crystal; system; functional; remark; oxygen-17 quadrupolar coupling C_Q [MHz]; quadrupolar asymmetry parameter η_Q
InGaZnO4 quenched into the amorphous state at 270 K ps⁻¹; "O atom (bonded to 1 In, 1 Ga and 2 Zn; 3.93 Å from the defect) at interstitial H (charge -1; as a hydroxyl; nearest metals Ga at 2.6 Å, Zn at 2.6 Å, Ga at 2.7 Å, Zn at 2.7 Å and In at 3.0 Å)"; r2SCAN; "such values missed their lab check; a learned potential made the glass; it may ionize in a larger cell; metals trap two of the electrons, and in HSE06 such forms are almost never as stable as charge +1; includes a lasting rearrangement of the glass"; 2.24; 0.24